DFT results

Crystal	Symmetry	Case	Functional	Remark	Result
SrNbNO2	Ima2, no. 46	Ge on the N site, 1 in 6	PBE0	doubtful	net spin magnetization integrated over the cell 0.000 μ_B; largest atomic spin magnetic moment 0.000 μ_B
Hf4SnSe9Te	Cm, no. 8	two-dimensional (2D) nanosheet, 2 layers	HSE06+D3	-	E_vac − E_CBM 5.20 eV
HfPdNiAl	P-3m1, no. 164	(10-10) facet, 10.8 Å film	r2SCAN+rVV10	-	density of states within about 0.2 eV of the Fermi energy 0.559 states/eV per atom
Ca2Ga2O5	Ima2, no. 46	C on the O site (4-fold site), 1 in 20	r2SCAN+rVV10	-	substitutional energy 8.12 eV
Y2TaPd9	P4/mmm, no. 123	neutral Y vacancy defect, 24-atom cell, from the pure elements	OFR2	doubtful: it includes the strain energy of another functional's geometry	defect formation energy 5.38 eV
BaSrNCl	R3m	(11-20) surface, 15.7 Å film	DFT-HSE06	-	E_vac − E_CBM 1.14 eV
Ba4B2N4O	Cmce	Al substituting for B, 1 in 8	DFT-HSE06	-	calculated widest band gap in the vicinity of the Fermi level 3.192 eV; calculated ε(lowest unoccupied) − ε(highest occupied) 3.192 eV
LaPtCu4	F-43m	neutral La vacancy, 24-atom cell	DFT-r2SCAN	-	density of states within about 0.4 eV of the Fermi energy 0.385 states/eV per atom